DFT results

| crystal | symmetry | system | functional | result |
|---|---|---|---|---|
| wurtzite OZn | - | (10-10) in-plane biaxial strain of -2.4% | r2SCAN | lowest optical-branch frequency at the BZ center (negative for an imaginary mode) 87.98 cm^-1 |
| Ag3AuS2 | R32, no. 155 | - | HLE16 | harmonic mean of the directional hole effective masses 1.243 mₑ |